[DFT (PBEsol)] CoRh2Se2S2 [Imma] (remark: doubtful: the cell and its end members may not have kept one structure): formation energy referenced to the Fd-3m phases of CoRh2S4 and CoRh2Se4 = 12.42 meV per atom